| Crystal | System | Method | Remark | Log10 of the net rate per site in s⁻¹, ignoring competing reactions (250 °C) | Log10 of the net rate per site in s⁻¹, ignoring competing reactions (400 °C) | Log10 of the net rate per site in s⁻¹, ignoring competing reactions (550 °C) |
|---|---|---|---|---|---|---|
| amorphous SiO2 with 4.1 OH per nm² | reaction O-[C3H9Si]* + MoO2Cl2 → O-MoO2Cl* + [C3H9Si]Cl at a full inhibitor layer of (dimethylamino)trimethylsilane (bound by SiMe3(NMe2) + H* → SiC3H9* + C2H7N; 2.8 per nm²), less one molecule per cell,, 1.45 nm² cell, gas at 10 Pa | transition-state theory on rev-vdW-DF2//r2SCAN+rVV10 | not checked against measurements; one patch of a glass that a learned potential made; the slab has a lower form; with estimated vibrations | -11.3 | -8.8 | -7.2 |